We ran HSE06 hybrid DFT on Ag2Be6GaAlO10 [P-3m1] and found that its theoretical band gap is 2.7 eV. We ran HSE06 hybrid DFT on KAs8O12(AsF6) [Pmmm] and found that its volume is 20 Å³ per atom.